Computed values

| crystal | symmetry | case | method | remark | result |
|---|---|---|---|---|---|
| clean Si(100)-p(2×2) surface with asymmetric dimers | - | C atom (in CH3; bonded to 3 H, and to Si of the surface) of reacted ZnMe2 (split into CH3Zn (on Si) and CH3 (on Si)), coverage 0.85 per nm² | r²SCAN ΔSCF on r²SCAN+rVV10 geometries | its lab check passed, but had no case like this; other products may be lower | C 1s core-electron binding energy (CEBE) from the adsorbate-free substrate's vacuum level on a scale anchored to one measured line 289.18 eV |
| InGaZnO4 | P2/m | Sn on In's site next to Zn on Ga's site, Ga and Zn ordered in rows, charge +1, spin 1/2, on the In site with 6 O at a mean 2.19 Å, about Cs symmetry, nucleus: Ga with 5 O at 1.89 to 2.00 Å, 1.94 Å from the atom with the most spin | HSE06 | - | nuclear quadrupole coupling constant (NQCC) of gallium-69 23.6 MHz; EFG asymmetry (Vxx − Vyy)/Vzz 0.07; atomic spin population (Voronoi partitioning) -0.011 electrons; net s-electron spin within the atom's projector augmented-wave sphere -0.004 electrons; l = 1 component of the spin population in the atom's PAW sphere -0.009 electrons; atomic d spin population ρd (PAW sphere) -0.001 electrons |
| amorphous In-Ga-Zn-O (In:Ga:Zn = 3:1:2) | - | O atom (neighbours Ga at 1.82 Å (which has 4 O), In at 2.11 Å (5 O), Zn at 2.18 Å (4 O), In at 2.22 Å (6 O); 1.58 Å from the defect) at an O vacancy (charge +2; the missing O was bonded to 1 In, 2 Ga and 1 Zn; nearest metals Zn at 2.0 Å, In at 2.1 Å, Ga at 2.2 Å, Ga at 2.3 Å and In at 3.7 Å) | HSE06 on r²SCAN geometries | such values missed their lab check; a learned potential made the glass; includes a lasting rearrangement of the glass | ¹⁷O NMR quadrupolar coupling parameter C_Q 2.09 MHz; electric-field-gradient (EFG) asymmetry η 0.27 |
| Cr(CO)6/C54-TiSi2(001), clean surface | - | coverage 0.64 per nm², intact | r²SCAN+rVV10 | not checked against measurements; the thin slab distorts; the surface is metastable, as it has a lower form | adsorption energy E_ads (negative = exothermic) -2.81 eV |
| gas-phase dissociation SbH2Et → SbHEt + H | - | - | r²SCAN-D4//ωB97X-D3(BJ) | not checked against measurements | bond cleavage energy at 0 K 2.74 eV |
| free pair of neutral sulfur and yttrium atoms | - | lowest electronic state found, positive if the Y end is positive | scalar-relativistic r²SCAN | - | dipole moment at a separation of 0.2 Å 0.20 D; dipole moment at a separation of 0.25 Å -0.48 D; dipole moment at a separation of 0.3 Å -1.47 D; dipole moment at a separation of 0.35 Å -2.41 D; dipole moment at a separation of 0.4 Å -3.09 D; dipole moment at a separation of 0.45 Å 1.10 D |
| amorphous SiO2 with 4.1 OH per nm² | - | C atom (in C4H10AlO; bonded to 3 H and C; one of 2 alike) of reacted AlMe2(OiPr) (split into C4H10AlO (on O) and CH3 (on Si)), coverage 0.69 per nm² | PBEsol ΔSCF on r²SCAN+rVV10 geometries | not checked against measurements; one small patch, and a learned potential made the glass; the surface is metastable, as it has a lower form; other products may be lower | C 1s BE shift from gas-phase Al(CH3)2(OiPr) (reference atom: C bonded to 3 H and C) -0.03 eV |
| amorphous InZnO_x (In/Zn = 1/3) | - | O atom (neighbours Zn at 1.97 Å (which has 4 O), Zn at 2.07 Å (5 O), In at 2.17 Å (6 O), In at 2.24 Å (6 O); H at 2.12 Å; 2.12 Å from the defect) at interstitial H (charge 0; as H on metal; nearest metals Zn at 1.7 Å, Zn at 2.1 Å, Zn at 2.8 Å, Zn at 3.0 Å and Zn at 3.1 Å) | r2SCAN | a learned potential made the glass; the structure isn't a minimum in HSE06; this form is never the stable one in HSE06 | s-channel spin population in the atom's projector augmented-wave sphere 0.007 electrons; p contribution to the atom's net spin in its projector augmented-wave (PAW) sphere 0.102 electrons |
| iridium | Fm-3m, No. 225 | free-standing (100) nanofilm (thickness 0.77 nm), 4 atomic layers, with 6.7 F atoms/nm² adsorbed in an ordered layer on the top face | RPBE on rescaled r²SCAN geometries | - | density of states at the Fermi energy per conductor atom 1.43 states/(eV atom) |
| bare Mo(110) | - | reaction Hf(NMe2)4 → C8H23HfN4* + H* (by C-H scission; Hf(NMe2)4 = tetrakis(dimethylamido)hafnium) at a full inhibitor layer of pyridine (bound by pyridine → C5H4N* + ½ H2; 4.6 per nm²), less one molecule per cell,, 1.54 nm² cell, gas at 10 Pa | transition-state theory on rev-vdW-DF2//r²SCAN+rVV10 | not checked against measurements; assumes that the H is carried off; with estimated vibrations | log10 of the net rate per site in s⁻¹ at 150 °C, ignoring competing reactions -9.6; log10 of the net rate per site in s⁻¹ at 250 °C, ignoring competing reactions -8.9; log10 of the net rate per site in s⁻¹ at 350 °C, ignoring competing reactions -8.5 |
| a free-standing (101) film of 8 cation layers cut from polar orthorhombic (Pca21) ZrO2 | - | polar axis c, with 1 × (O replaced by NH) on each face per 37 Å² cell | HSE06 on r²SCAN+rVV10 geometries | not checked against measurements; includes the effect of the field from its faces' net charge; it may have no barrier to the lower form; only metastable | area-normalized excess energy ΔE/2A (average of both faces, relative to the crystal and free NH3 and H2O at 0 K) 2.193 J/m^2; relative energy (references: monoclinic P21/c bulk, free NH3 and free H2O, 0 K) 697.1 meV per cation; total-energy change per substitution of NH for O on the bare film, with uptake of NH3 and release of H2O (negative when energetically favoured) 0.961 eV |
| a-Si3N4 slab terminated by NH2 (4.3 nm⁻²) and NH (4.3 nm⁻²) | - | reaction [C2H3O2]* + Hf(OiPr)4 → OiPr* + [C2H3O2]Hf(OiPr)3 (Hf(OiPr)4 = tetraisopropoxohafnium) at a full inhibitor layer of acetic acid (bound by AcOH + NH2* → C2H3O2* + NH3; 4.3 per nm²), less one molecule per cell,, 1.16 nm² cell | HSE06-D3(BJ)//r²SCAN+rVV10 | not checked against measurements; crowded by its periodic images; from a constrained structure, not a true saddle; its edge-sharing tetrahedra may be unusually reactive; one patch of a glass that a learned potential made; the slab has a lower form | activation energy Ea referenced to the adsorbed state 2.13 eV |
| amorphous In-Ga-Zn-O (In:Ga:Zn = 2:1:1) | - | O atom (bonded to 3 In at 2.09 to 2.12 Å), defect-free, quenched sample 3 | r²SCAN with semicore states | such values missed their lab check; a learned potential made the glass | ¹⁷O NMR quadrupolar coupling parameter C_Q 4.53 MHz |
| freestanding anatase-phase (I41/amd) TiO2 nanosheet with (112) faces and 6 cation layers | - | with 1 × (3 O replaced by 2 N) on each face per 29 Å² cell | PBEsol on r²SCAN+rVV10 geometries | not checked against measurements | surface energy (mean of both faces, relative to the crystal and free NH3 and H2O at 0 K) 3.44 J/m^2; substitution energy relative to the bare film per 3 O replaced with 2 N, with NH3 as reactant and H2O as product (negative if favourable) 4.653 eV; vacuum-level difference ΔE_vac between the two sides (absolute value) 0.00 eV |
| wurtzite-type AlN | - | (0001) film at +1% biaxial strain | r2SCAN | the same calculation in r2SCAN+rVV10 missed its lab check | electromechanical coupling factor kt² 8.5 % |
| amorphous SiBCN with 8 at.% H (Si28B24N54C8H10 model) | - | reaction Si-C + HBr → Si-Br + H-C of one molecule with one Si-C bond, at one 1.93 Å bond picked for a low transition state, with the attacked Si bonded to 3 N and 1 C, and the leaving C to 2 B and 2 Si at angles of 95°, 112° and 129° to the bond | rev-vdW-DF2 on r²SCAN+rVV10 geometries | the same calculation in r2SCAN+rVV10 missed its lab check on reaction energies; the glass is a bond-switching model; this glass's gap and easiest reactions may be those of defects | E(product) − E(empty glass) − E(free molecule) -0.03 eV |
| bare Cu(111) | - | O atom (bonded to H and O, and to Cu of the surface) of intact adsorbed H2O2, coverage 1.14 per nm² | RPBE ΔSCF on r²SCAN+rVV10 geometries | at best metastable, as a reacted form is lower | O 1s core-level binding energy relative to EF (calibrated against one experimental peak) 532.96 eV |
| TiN(001)/m-HfO2(010)/TiN(001) (+7.5 O/nm²) | - | Ti atom (bonded to 3 O at 1.85 to 2.14 Å and 4 N at 2.20 to 2.42 Å; 0.6 Å outside the electrode's outer plane) in a stack | r2SCAN | one small model of the interface | titanium net charge from Bader partitioning of the ground-state density 2.16 e |
| clean Si(001)-(2×1) apart from the reaction site | - | reaction I* + H* → HI(g) (recombinative desorption) at neighbouring atoms of two dimers in one row (Ge-I and Ge-H), 2.36 nm² cell | r²SCAN+rVV10 | a state with two lone dangling bonds may have a lower, spin-polarized form | ZPE correction to the reaction energy, with separated products as the final state -0.09 eV |
| hydrogenated amorphous silicon carbonitride (a-SiCN:H, 21 at.% H, Si46N32C26H28 cell) | - | one Kr atom, at one cell's bottleneck, in a ring of 6 Si, 3 C and 3 N atoms, centred 0.7 Å from the nearest atom of the undisturbed glass, closest contact Kr to H 2.34 Å | r²SCAN+rVV10 | not checked against measurements; the glass is a bond-switching model; bonds of the glass change; counted from a lower form of the glass | diffusion barrier (highest point on the lowest-barrier path through the glass, relative to the lowest-energy site) 5.49 eV |
| gaseous MoO2Cl(OMe) | - | name: chloro(methoxo)dioxomolybdenum | ωB97X-D3(BJ) | - | shortest distance from the central molybdenum atom to a ligand oxygen atom 1.667 Å; maximum Mo–O distance (central atom to ligand) 1.839 Å; interatomic distance d(Mo-Cl) 2.262 Å; minimum Cl-Mo-O angle 109 degrees; widest angle at molybdenum between Mo–Cl and Mo–O bonds 110 degrees; min ∠O-Mo-O 109 degrees |
| bare RuAl (110) substrate | - | Cl atom (bonded to P; one of 2 alike) of intact adsorbed PCl3, coverage 1.00 per nm² | RPBE ΔSCF on r²SCAN+rVV10 geometries | not checked against measurements; at best metastable, as a reacted form is lower | Cl 2p3/2 XPS chemical shift referenced to Cl bonded to P in the free PCl3 molecule after addition of the adsorbate-free surface's work function -2.82 eV |
| one W atom on a free-standing GaSe monolayer missing one Se atom from its upper face | - | - | HSE06+rVV10 on r²SCAN+rVV10 geometries | the same calculation in r2SCAN+rVV10 missed its lab check | adsorption energy at the most stable site, relative to the isolated atom (positive = bound) 6.62 eV; saddle-point energy for permeation relative to the free atom -1.34 eV; most favorable site energy, adatom on the perfect sheet as reference -5.63 eV; ETS for penetration vs. adatom on the pristine sheet -0.34 eV |
| clean ruthenium (0001) surface | - | (cyclopentadienyl)tris(dimethylamido)hafnium adsorbed on a full inhibitor layer of iodoethane (bound by EtI → C2H4* + I* + ½ H2; 2.5 per nm²), less one molecule per cell,, 1.57 nm² cell | transition-state theory on optB88-vdW//r²SCAN+rVV10 | not checked against measurements; with estimated vibrations | Arrhenius activation energy of molecular desorption at 250 °C 1.90 eV; log10 of the first-order rate constant for molecular desorption in s⁻¹ at 150 °C 1.3; log10 of the first-order rate constant for molecular desorption in s⁻¹ at 250 °C 5.6; log10 of the first-order rate constant for molecular desorption in s⁻¹ at 350 °C 8.5 |
| free pair of neutral neon and magnesium atoms | - | lowest electronic state found, head-on collision, by centre-of-mass energy | scalar-relativistic ωB97M-V | not checked against measurements | minimum internuclear distance at a collision energy of 1 eV 1.901 Å; minimum internuclear distance at a collision energy of 3 eV 1.535 Å; minimum internuclear distance at a collision energy of 10 eV 1.246 Å; minimum internuclear distance at a collision energy of 30 eV 1.019 Å; minimum internuclear distance at a collision energy of 100 eV 0.778 Å; minimum internuclear distance at a collision energy of 300 eV 0.515 Å |
| diamond (carbon) | - | Mn in an interstitial position (Mn_i), in the lowest form on its migration path | HSE06 | the same calculation in r2SCAN missed its lab check | relaxation volume in charge state 0 15.6 Å³ |
| rutile tin dioxide | - | F–vacancy defect pair (F_O–Vac_Sn), charge -2, spin 1/2, about C1 symmetry, nucleus: Sn with 6 O at 1.93 to 2.12 Å, 2.1 Å from the atom with the most spin | DD-PBE0 on HSE06 geometries | - | atomic spin population (Voronoi partitioning) -0.005 electrons |
| gas-phase reaction HfCp(NH2)3 → HfCp(NH2)2 + NH2 | - | - | ωB97M-V//PBE0-D3(BJ) | not checked against measurements | bond dissociation enthalpy (BDE) at 298 K 428.7 kJ/mol; Gibbs free energy of reaction at 298 K and 1 bar 377 kJ/mol; Gibbs free energy of reaction at 500 K and 1 bar 343 kJ/mol; Gibbs free energy of reaction at 700 K and 1 bar 311 kJ/mol |
| amorphous HfO2 with 6.7 OH/nm² | - | reaction O-H* + Hf(NEtMe)4 → O-Hf(NEtMe)3* + HNEtMe (Hf(NEtMe)4 = tetrakis(ethylmethylamido)hafnium) at a full inhibitor layer of butanethiol (bound by BuSH + OH* → C4H9S* + H2O; 3.3 per nm²), less one molecule per cell,, 1.19 nm² cell | ωB97M-V//r²SCAN+rVV10 | not checked against measurements; one patch of a glass that a learned potential made | apparent barrier (transition state vs. separated reactants) -1.14 eV; activation energy Ea referenced to the adsorbed state 0.18 eV; change in transition-state energy on inhibition, inhibited minus uninhibited, most favourable site on each surface 1.11 eV; reaction energy before product desorption, relative to the separated reactants -1.98 eV; ΔEr for non-interacting reactants going to non-interacting products -1.61 eV |
| free pair of neutral lanthanum and hafnium atoms | - | lowest electronic state found, relative to the separate atoms | scalar-relativistic LDA | not checked against measurements | pair potential V(r) at r = 0.4 Å 8554.0 eV; pair potential V(r) at r = 0.45 Å 5890.0 eV; pair potential V(r) at r = 0.5 Å 4196.6 eV; pair potential V(r) at r = 0.6 Å 2279.3 eV; pair potential V(r) at r = 0.7 Å 1293.0 eV; pair potential V(r) at r = 0.8 Å 762.2 eV |
| gas-phase reaction Sb(NEtMe)3 + H2O → Sb(NEtMe)2(OH) + HNEtMe | - | - | PBE0-D3(BJ) | not checked against measurements | 298 K reaction enthalpy -24.7 kJ/mol; entropy change of the reaction at 298 K and 1 bar 41 J/(mol K) |
| free pair of neutral beryllium and nitrogen atoms | - | lowest electronic state found, relative to the separate atoms | scalar-relativistic MP2 | not checked against measurements | pair potential V(r) at r = 0.25 Å 470.6 eV; pair potential V(r) at r = 0.3 Å 312.0 eV; pair potential V(r) at r = 0.35 Å 215.2 eV; pair potential V(r) at r = 0.4 Å 154.1 eV; pair potential V(r) at r = 0.45 Å 114.2 eV; pair potential V(r) at r = 0.5 Å 87.29 eV |